Simulation summary

When Sr2InGa7 (P-4m2) is calculated with r2SCAN, the shear modulus G is 27.7 GPa, the tensile modulus is 71.3 GPa, the Poisson coefficient is 0.29, the mass per unit volume is 5.90 g/cm^3, the bulk modulus (K) is 55.5 GPa and the universal anisotropy is 0.63.
We ran r²SCAN+U on La3YFe4O12 (Pm) and found that its single-crystal elastic constant C11 is 305 GPa, its single-crystal elastic constant C12 is 134 GPa, its single-crystal elastic constant C13 is 131 GPa, its single-crystal elastic constant C22 is 282 GPa, its single-crystal elastic constant C23 is 123 GPa and its single-crystal elastic constant C33 is 259 GPa.
When PdGaO2 (R-3m) is calculated with r2SCAN, the bulk modulus B0 is 190 GPa.
We ran r2SCAN on Nb2Ni2Sn (P4_2/mnm) and found that its enthalpy of formation is -0.26 eV atom⁻¹.
When Ba6Au3Bi (P21/m) is calculated with HSE06, the calculated bandgap energy is 0.00 eV.
We ran r2SCAN on orthorhombic perovskite SmRhO3 and found that its shear modulus G is 74.5 GPa, its tensile modulus is 199 GPa, its Poisson coefficient is 0.34, its mass per unit volume is 8.44 g/cm^3, its bulk modulus (K) is 202 GPa and its universal anisotropy is 0.91.
When Rb2KPaO4 (P2/m) is calculated with r2SCAN, the me* along b is 2.2 m_e, the effective electron mass at 9° to the [101] direction is 6.0 m_e and the effective electron mass at 12° to the [10−1] direction is 10 m_e.
We ran r²SCAN+rVV10 on Cs3Pu2Cl7 (I4/mmm) and found that its closest Pu–Cl contact distance is 2.78 Å and its closest Cs–Cl contact distance is 3.38 Å.
When dithionitronium hexafluoroarsenate ((NS2)(AsF6)) (C2/m) is calculated with HSE06, the calculated bandgap energy is 3.32 eV.
We ran r2SCAN on Pb(PF6)Br (P1) and found that its n(Pb 6s) per atom summed over filled states is 2.0, its Pb 6s-band center vs. VBM (occupied states) is -5.96 eV, its n(Pb 6p) per atom summed over filled states is 0.8, its Pb 6p-band center vs. VBM (occupied states) is -2.49 eV, its n(P 3p) per atom summed over filled states is 0.8 and its P 3p-band center vs. VBM (occupied states) is -7.37 eV.
We ran r2SCAN on CuTe (C2/m) and found that its ρ × λ (worst axis) is 25.3 ×10⁻¹⁶ Ω m².
We ran r²SCAN+rVV10 on FrK2As (Fm-3m) and found that its E(VB) − E(VB−1) is 0.00 eV.
When hydrazinium pentazolate ((N2H5)(N5)) (P2_1/c) is calculated with r²SCAN+rVV10, the calculated smallest direct gap is 5.37 eV.
When LiNpCl6 (C2/m) is calculated with r²SCAN+rVV10, the hole effective mass along the c axis is 3.0 m_e and the effective hole mass parallel to b is 30 m_e.
We ran r²SCAN+rVV10 on C15H16INORu (P-1) and found that its enthalpy of formation is -0.11 eV atom⁻¹.
We ran r²SCAN+rVV10 on C4H14N12O2 (P21/c) and found that its closest H–O contact distance is 0.98 Å, its closest H–N contact distance is 1.02 Å and its closest C–N contact distance is 1.31 Å.
We ran r2SCAN on HfNiP (P6_3/mmc) and found that its ρ × λ (worst axis) is 13.1 ×10⁻¹⁶ Ω m².
We ran r2SCAN on La3Cu2In9 (Immm) and found that its closest Cu–In contact distance is 2.74 Å, its distance between nearest indium atoms is 2.89 Å and its closest La–In contact distance is 3.34 Å.
We ran r2SCAN on Hf2Ag3In2 (C2/m) and found that its color coordinate L* is 79, its CIE a* is -2, its colour coordinate b* is 2 and its C* (CIELAB color) is 3.
When Ba2RhPdGa6 (R-3m) is calculated with r2SCAN, the ε″ (interband, 0.5 eV) is 52, the ε″ (interband, 0.75 eV) is 45, the ε″ (interband, 1 eV) is 33, the ε″ (interband, 1.25 eV) is 34, the ε″ (interband, 1.5 eV) is 28 and the ε″ (interband, 2 eV) is 21.
We ran r2SCAN on Y6Cu5Au (Cmmm) and found that its wavelength of the reflectance dip is 400 nm and its reflectance R(λ_dip) is 29 %.
When Ce4HfO10 (R-3m) is calculated with r2SCAN, the electron mass m* in the basal (ab) plane is 12 m_e.
When SrNiSb (P63/mmc) is calculated with r²SCAN+rVV10, the n(Ni 3d) per atom summed over filled states is 9.0, the occupied Ni 3d band centre relative to EF is -1.27 eV, the n(Sb 5s) per atom summed over filled states is 1.7, the occupied Sb 5s band centre relative to EF is -9.42 eV, the n(Sb 5p) per atom summed over filled states is 4.3 and the occupied Sb 5p band centre relative to EF is -2.63 eV.
We ran r2SCAN on NbRh6Ga5 (Immm) and found that its average partial charge on niobium by Bader partitioning is 1.45 e, its average partial charge on rhodium by Bader partitioning is -0.72 e and its average partial charge on gallium by Bader partitioning is 0.57 e.